{"formula": "Ir(MeCp)(cod) adsorbed on Ir(211) precovered with 5.5 H per nm²", "case": "1.82 nm² cell, cod: 1,5-cyclooctadiene", "xc": "optB88-vdW//rev-vdW-DF2", "remark": "the same calculation in rev-vdW-DF2 missed its lab check on clean surfaces; an adsorbate's ring lies on the surface, and has nearly left its metal; it binds differently on the clean surface", "change in adsorption energy from the clean surface (positive if weaker) [eV]": 1.22}
{"formula": "W_Mo in free-standing monolayer 2H-MoS2 under 2% biaxial compressive strain", "xc": "rev-vdW-DF2", "remark": "not checked against measurements", "formation energy when neutral (from bcc W and bcc Mo) [eV]": 0.18}
{"formula": "anatase TiO2:Mg,Sb (4 Mg and 8 Sb at Ti sites, 12-formula-unit cell)", "case": "most stable configuration found, fully relaxed cell", "xc": "r²SCAN+rVV10", "remark": "this method missed its lab check; these methods wrongly put other TiO2 phases below rutile", "energy relative to the rutile phase [meV per formula unit]": 403.5}
{"formula": "gas-phase abstraction Mo((CH3)3CN)2(N(CH3)2)2 + OH → Mo(CH3C(CH2)(CH3)N)((CH3)3CN)(N(CH3)2)2 + H2O", "xc": "ωB97M-V//ωB97X-D3(BJ)", "Eckart tunneling factor at the highest transition state (100 °C)": 1, "Eckart tunneling factor at the highest transition state (200 °C)": 1, "Eckart tunneling factor at the highest transition state (300 °C)": 1, "Eckart tunneling factor at the highest transition state (400 °C)": 1}
{"formula": "AlP (F-43m) with Se on 6.25% of the P sites (1.5×10²¹ cm⁻³)", "case": "periodic array of neutral dopants, at the undoped r2SCAN lattice", "xc": "r2SCAN", "remark": "the same calculation in HSE06 missed its lab check", "change from spin-orbit coupling in the optical effective mass (undoped host with as many electrons in rigid bands) [%]": 0.0}
{"formula": "cubic Y2O3", "sg": "Ia-3", "case": "Al on Y's site next to interstitial O, charge -2, C1 symmetry", "xc": "HSE06 at r²SCAN's lattice", "mean distance from Al to 3 O neighbours (for the defect's Al) [Å]": 1.778, "bond length O-Al (the shortest at the defect) [Å]": 1.745}
{"formula": "HfO2/SiO2/Si(001)", "case": "Si atom (bonded to 4 O at 1.60 to 1.63 Å; 3.9 Å from the defect's centre; 1.7 Å into the amorphous SiO2 from the SiO2/HfO2 interface nearest the channel's upper face) at interstitial O (charge 0; 1.1 Å into the amorphous SiO2 from the Si/SiO2 interface at the channel's upper face) in a stack", "xc": "PBEsol ΔSCF on HSE06 geometries", "remark": "atoms' shifts narrowly missed their lab check; one small model of the interface; atoms move off their sites; the frozen core made Si's shifts 12% too large in test molecules; includes this model's interface dipole", "core-level Si 2p binding-energy shift (relative to the mean line inside the Si without the defect) [eV]": 3.07, "initial-state part of the Si 2p shift (relative to the mean line inside the Si without the defect) [eV]": 1.06, "final-state (screening) part of the Si 2p shift (relative to the mean line inside the Si without the defect) [eV]": 2.01}
{"formula": "the aqueous cleavage of the Si-O bond of SiF3-OSiH3 (a cluster model of SiO2) by water", "case": "6 further explicit waters, in pure water, an alternative to the lowest path found, associative path", "xc": "r²SCAN-D4/SMD//B3LYP-D4", "remark": "this method missed its lab check; rough, as a constrained structure stands in for a saddle", "Gibbs energy barrier at 25 °C (largest rise from the reactants or any minimum reached first) [kJ/mol]": 28.5}